| Compound | Space group | Theory | Result |
|---|---|---|---|
| TlSr2ScO5 | Ima2 | r2SCAN with spin–orbit coupling | hole-band spin splitting 0.00 meV; conduction band spin-splitting energy 0.00 meV |
| LiOH·H2O | C2/m | r2SCAN with spin–orbit coupling | hole-band spin splitting 0.00 meV; coefficient α of the SOC-induced valence-band spin splitting 0.00 eV Å; conduction band spin-splitting energy 0.00 meV; conduction-band spin-splitting constant α 0.00 eV Å |
| C11H19ClN2Pd | P-1 | r2SCAN with spin–orbit coupling | hole-band spin splitting 0.00 meV; coefficient α of the SOC-induced valence-band spin splitting 0.00 eV Å; conduction band spin-splitting energy 0.00 meV; conduction-band spin-splitting constant α 0.00 eV Å |
| C8H12ClN3O3S | P21 | r2SCAN with spin–orbit coupling | hole-band spin splitting 0.00 meV; conduction band spin-splitting energy 0.00 meV |
| C16H16CdN6O8 | P-1 | r2SCAN with spin–orbit coupling | hole-band spin splitting 0.00 meV; coefficient α of the SOC-induced valence-band spin splitting 0.00 eV Å; conduction band spin-splitting energy 0.00 meV; conduction-band spin-splitting constant α 0.00 eV Å |
| AgCdRhF6 | P42nm | r2SCAN with spin–orbit coupling | hole-band spin splitting 22 meV; conduction band spin-splitting energy 0.00 meV |
| Hg3O2Cl2 | P21/c | r2SCAN with spin–orbit coupling | hole-band spin splitting 0.00 meV; coefficient α of the SOC-induced valence-band spin splitting 0.00 eV Å; conduction band spin-splitting energy 0.00 meV; conduction-band spin-splitting constant α 0.00 eV Å |
| NaBrF2 | P63/mmc | r2SCAN with spin–orbit coupling | hole-band spin splitting 0.00 meV; coefficient α of the SOC-induced valence-band spin splitting 0.00 eV Å; conduction band spin-splitting energy 0.00 meV; conduction-band spin-splitting constant α 0.00 eV Å |